- Pca2_1 ZrO<sub>2</sub> (100) slab in vacuum (6 cation layers), 1×2 surface supercell, polar axis c, bare, 1 Sn on the Zr sublattice per 51 Å² cell, dopants in the middle layers: r²SCAN on r²SCAN+rVV10 geometries (remark: not checked against measurements; the doped film is only metastable) solution energy (taking up rutile SnO2 and giving off monoclinic ZrO2) 0.265 eV per Sn, abs. change in face-to-face E<sub>vac</sub> offset (doped vs. undoped) 0.20 eV